Calculated properties

Calculations on the reaction O-H* + AlMe2(OiPr) → O-AlMe2* + iPrOH (AlMe2(OiPr) = isopropoxodimethylaluminium) at a full inhibitor layer of acetic acid (bound by AcOH + OH* → C2H3O2* + H2O; 3.4 per nm²), less one molecule per cell, on amorphous SiO2 with 4.1 OH per nm² (1.45 nm² cell, gas at 10 Pa) with transition-state theory on r2SCAN+rVV10 (remark: not checked against measurements; one patch of a glass that a learned potential made; the slab has a lower form; with estimated vibrations) yield a decadic logarithm of the rate constant for release of the gaseous product from the surface in s⁻¹ at 250 °C of 8.0 and a log10 of the probability of reaction per gas-surface collision at 250 °C of 0.0.